Simulation summary

Compound; Symmetry; Case; Method; Result
Hf5VC2N4; P3m1; -; PBEsol+DMFT; "largest lasting moment of a d shell in the paramagnet 0.471 μB; largest instantaneous moment of a d shell 1.860 μB"
cadmium iodide; -; substitutional sulfur on the iodine site in a sheet, 1 in every 24 substituted; DFT (LDA); electron affinity 6.20 eV
InCr₃VTe₈; #160; neutral chromium-on-tellurium antisite (next to 3 Cr and 1 In), supercell size: 26 atoms; DFT (r2SCAN); "mean outward shift of the defect site's first shell of neighbours 0.128 Å; largest shift of a host atom 0.534 Å"
MnFePtNi₃; #99; (110) slab, film thickness 5.6 Å; DFT-PBEsol; "mean distance to the nearest neighbour 2.430 Å; distance between the film's outermost nuclei 4.082 Å; shortest distance between two atoms 2.378 Å"